DFT results

r2SCAN gives an O atom (neighbours Ga at 1.85 Å (which has 4 O), Zn at 2.01 Å (3 O), Zn at 2.07 Å (5 O), Ga at 2.13 Å (5 O); 2.76 Å from the defect) at an O vacancy (charge 0; the missing O was bonded to 1 Ga and 3 Zn; nearest metals Zn at 1.7 Å, Zn at 1.7 Å, Zn at 1.9 Å, Ga at 2.1 Å and Ga at 3.3 Å) in amorphous In-Ga-Zn oxide (In:Ga:Zn = 1:3:6) (remark: not checked against measurements; a learned potential made the glass; with the core hole its sign may differ) an initial-state chemical shift of the O 1s binding energy from its mean in the defect-free film of 0.18 eV and an O 1s binding energy shift in the initial-state approximation, relative to the same atom without the defect of 0.61 eV.
HSE06 gives the scandium-aluminum pair (ScZr–AlZr) in monoclinic ZrO₂ (charge -1, spin 1/2, about C1 symmetry, nucleus: O with 1 Al at 1.86 Å and 2 Zr at 2.04 to 2.16 Å, 2.66 Å from the atom with the most spin) (remark: this charge is never the stable one) a ¹⁷O hyperfine coupling (A_xx + A_yy + A_zz)/3 of -6.48 MHz, an anisotropic part b of the ¹⁷O hyperfine interaction (A∥ = a_iso + 2b) of -5.31 MHz, an electric quadrupole interaction constant eQV_zz/h of O-17 of -1.03 MHz, a quadrupole asymmetry parameter of 0.33, an atomic spin population (Voronoi partitioning) of 0.029 electrons and a s contribution to the site's PAW-sphere spin magnetisation of 0.001 electrons.
ωB97X-D3(BJ) predicts that the gas-phase ligand-exchange TS for SnHCl + SiH₄ → SnH₂ + SiH₃Cl (S = 0 pathway) has an absolute frequency of the imaginary mode of 343 cm-1, a bond length d_Sn–Si of the additional bond between the two reacting species of 3.19 angstrom, a MBO of the extra Sn–Si bond between the two reactants of 0.20 and a net Hirshfeld charge on the first reactant moiety of 0.04 e.
r2SCAN+rVV10 predicts that a surface Ti atom (bonded to 5 N, and to Cl of the adsorbate; level with the adsorbate-free surface's top heavy atom; one of 4 alike) beside intact adsorbed GeCl4 on bare TiN(100) surface (adsorption density 0.86 nm⁻²) (remark: partly dissociated, with a bond stretched by over 18%) has a shortest Ti-N bond distance of 2.10 angstrom, a largest bonded Ti–N distance of 2.13 angstrom and a distance from surface Ti to the bonded Cl atom of the adsorbate of 2.50 angstrom.
r2SCAN+rVV10 gives the band of the C-O stretch of O bonded to C and Ru (one mode per cell) at the reacting site after the step CoCp(CO)2 → Co(C5H5)(CO)* + CO* on clean Ru(0001) (supercell cross-section 1.0 nm²) (remark: such values missed their lab check in r2SCAN+rVV10; the product may have lower forms) a harmonic frequency ω of 1483 cm-1 and a harmonic frequency of the deuterated isotopologue (D replacing H) of 1483 cm-1.
r2SCAN predicts that interstitial H near the interface of SiO2 on relaxed Si0.25Ge0.75(001) (8.6 Å into the Si0.25Ge0.75 from interface 1, bonded to 1 Ge + 1 Si at charge +1, bonded to 1 Si at charge -1) (remark: one site in one model; one charge is only metastable; the same calculation in HSE06 missed its lab check) has a (0/-1) charge transition level above the VBM of Si₀.₂₅Ge₀.₇₅ of -0.02 eV.
r2SCAN predicts that a Ga atom (bonded to 4 O; 2.77 Å from the defect) at interstitial H (charge +1; as a hydroxyl; nearest metals Ga at 2.3 Å, In at 2.4 Å, Ga at 2.5 Å, In at 2.7 Å and Ga at 2.8 Å) in amorphous oxide of In and Ga in the atomic ratio 1:5 (remark: not checked against measurements; a learned potential made the glass; without the cell's charged background, about 0.2 eV higher per unit of positive charge; with the core hole its sign may differ) has an initial-state chemical shift of the Ga 1s binding energy from its mean in the defect-free film of 0.92 eV and a Ga 1s binding energy shift in the initial-state approximation, relative to the same atom without the defect of 0.06 eV.
RPBE on r2SCAN+rVV10 geometries predicts that a ferroelectric o-phase (Pca21) Hf₀.₅Zr₀.₅O₂ (001) layer between two grounded Ti-terminated TiN (111) contacts (8 cation planes thick, ordered alloy, rock-salt TiN strained to fit the film, abrupt single-domain model, polarization counted from cubic fluorite, with 1/2 O added for each outermost cation at its top interface) (remark: not checked against measurements; electrons in the film probably pin an interface's barrier) has a Δ[(φ_n,top + φ_n,bottom)/2] between polarization states (up − down) of 0.09 eV.